Simulation summary

rev-vdW-DF2 on r2SCAN+rVV10 geometries gives one H2O molecule on free-standing graphene with a four-atom hole (one C and its three neighbours) (remark: r2SCAN+rVV10 missed its lab check on the few such cases measured) an adsorption energy E$_{ads}$ in the physisorbed state (negative when bound) of -0.162 eV.

r2SCAN+rVV10 gives one O atom on a suspended h-BN monolayer with an SW defect (upper-side approach, landing configuration, relaxed defect asymmetric between its two faces) (remark: the atom heals the defect) a calculated E$_{g}$ at Γ (72-atom periodic sheet) of 4.45 eV.